- moganite (SiO2), +1.5% biaxial strain in the (100) plane: non-SCC DFTB (tight binding) strain energy 0.605 meV/atom, average in-plane stress (tensile positive) 0.517 GPa
- Cd5SeTe4 [R3m], -3% biaxial strain in the (0001) plane: Stillinger-Weber (force field) strain energy 16.59 meV/atom, average in-plane stress (tensile positive) -2.765 GPa
- rhombohedral Bi2Te3 [R-3m], -1.2% uniaxial strain along [1-100]: PET-OMat-S+D3(BJ) (machine-learned potential) strain energy 0.537 meV/atom, stress along the uniaxial loading direction (positive for tension) -0.413 GPa
- CuBC4N4 [P-43m], -2.4% biaxial strain in the (001) plane, other dimensions held: PBEsol strain energy 8.697 meV/atom, average in-plane stress (tensile positive) -3.961 GPa
- BiLi4K2Sb [Pmm2], -0.75% uniaxial strain along [001]: PBEsol strain energy 0.054 meV/atom, stress along the uniaxial loading direction (positive for tension) -0.085 GPa
- BeCN2 [I-4m2], +4.5% biaxial strain in the (001) plane, other dimensions held: TM strain energy 24.46 meV/atom, average in-plane stress (tensile positive) 8.541 GPa
- akimotoite (MgSiO3) [R-3], +4.5% uniaxial strain along [0001]: SOGGA strain energy 16.85 meV/atom, stress along the uniaxial loading direction (positive for tension) 13.71 GPa
- brownmillerite-type In2Sr2O5, +1.6% uniaxial strain along [100], other dimensions held: PET-MAD-S 1.6 (machine-learned potential) strain energy 1.916 meV/atom, stress along the uniaxial loading direction (positive for tension) 2.437 GPa
- AlB2N3 [P3m1], +1% uniaxial strain along [11-20]: r²SCAN strain energy 1.031 meV/atom, stress along the uniaxial loading direction (positive for tension) 4.844 GPa
- Zn3CaBa2O3S3 [R3], -4.5% biaxial strain in the (0001) plane, other dimensions held: r²SCAN strain energy 46.67 meV/atom, average in-plane stress (tensile positive) -9.263 GPa
- Sn2Pb3Se4Te [R3m], +6.75% shear strain between [0001] and [1-100]: HSE06 (remark: doubtful: the cells may differ in a second way, such as a distortion that only some of them made, so their differences needn't come from the stated change) strain energy 13.91 meV/atom, τ_shear 2.511 GPa
- SrCO3 [R3m], -0.75% uniaxial strain along [0001]: LDA strain energy 0.164 meV/atom, stress along the uniaxial loading direction (positive for tension) -0.314 GPa
- ZrBaO3 [I4/mcm], +1.5% biaxial strain in the (001) plane: r²SCAN (remark: doubtful) strain energy 6.921 meV/atom, average in-plane stress (tensile positive) 4.897 GPa
- Zn4BeS4Te [R3m], -1.2% uniaxial strain along [11-20]: r²SCAN strain energy 0.846 meV/atom, stress along the uniaxial loading direction (positive for tension) -1.128 GPa
- davemaoite (CaSiO3) [Pm-3m], +3% biaxial strain in the (110) plane: r²SCAN strain energy 27.21 meV/atom, average in-plane stress (tensile positive) 15.12 GPa
- Li4OBr2 [I4/mmm], +1.5% uniaxial strain along [110]: LAK strain energy 0.637 meV/atom, stress along the uniaxial loading direction (positive for tension) 0.907 GPa
- SnSi6C [Pm], -2.25% biaxial strain in the (100) plane: WC strain energy 13.85 meV/atom, average in-plane stress (tensile positive) -5.505 GPa
- Hg3CdMgS5 [R3m], -4.5% biaxial strain in the (10-10) plane, other dimensions held: r²SCAN strain energy 44.68 meV/atom, average in-plane stress (tensile positive) -6.697 GPa
- Ga3AgAs2Se2 [P-4m2], -1.2% biaxial strain in the (110) plane: LDA strain energy 1.783 meV/atom, average in-plane stress (tensile positive) -1.070 GPa
- ZrSi2C3 [Imm2], -3% uniaxial strain along [010]: PBEsol strain energy 6.506 meV/atom, stress along the uniaxial loading direction (positive for tension) -5.755 GPa
- beta-GaSe, +1.5% uniaxial strain along [1-100]: rVV10 strain energy 1.377 meV/atom, stress along the uniaxial loading direction (positive for tension) 1.143 GPa
- CdPb4STe4 [R-3m], +3% uniaxial strain along [1-100]: r²SCAN strain energy 3.488 meV/atom, stress along the uniaxial loading direction (positive for tension) 1.104 GPa
- tetragonal scheelite VBiO4, +2% uniaxial strain along [001], other dimensions held: PBEsol strain energy 2.723 meV/atom, stress along the uniaxial loading direction (positive for tension) 3.373 GPa
- In4AlSb5 [I-4m2], +1.5% shear strain between [110] and [001]: PET-OMat-S+D3(BJ) (machine-learned potential) strain energy 0.660 meV/atom, τ_shear 0.405 GPa